Simulation summary

compound & symmetry & case & method & result \\
\hline
L10 ZnPd & - & - & r²SCAN & bulk modulus B 162 GPa \\
D023 MnPd3 & I4/mmm & - & PBEsol & maximum current spin polarization in any direction (electron–phonon scattering only) 0.00 %; magnitude of the mean phonon-limited current spin polarization 0.00 %; electron-phonon resistivity at room temperature along the direction of highest conductivity 12.48 uOhm cm \\
monoclinic AlNbO4 & C2/m & - & G₀W₀@r2SCAN & G0W0 onset of fast impact ionisation for electrons 10.53 eV; computed G0W0 band gap used for the impact ionization rates 6.06 eV; G0W0 onset of fast hole-initiated impact ionisation 16.7 eV; G0W0 quasiparticle lifetime of electrons 15 eV above the conduction band minimum 1.99 fs \\
CaIr2Al10 & Cmcm & - & r²SCAN & formation enthalpy -0.58 eV/atom \\
MgAg2GeO4 & I-4 & - & HSE06 & computed band gap Eg 1.98 eV \\
Ag7Te3S & R3m & - & r2SCAN+rVV10 & net magnetization 0.00 μB per atom \\
inverse spinel SnMg2O4 & Imma & (001) face & r2SCAN+rVV10 & surface energy γ 1.56 J m-2 \\
Ga2Sr3As4 & C2/c & carriers: electrons & PBEsol, with the gap widened to HSE06's & high-frequency dielectric constant with the band gap corrected to the HSE06 value 9.4; total (electronic + ionic) dielectric constant with the gap shifted to that of HSE06 19.3 \\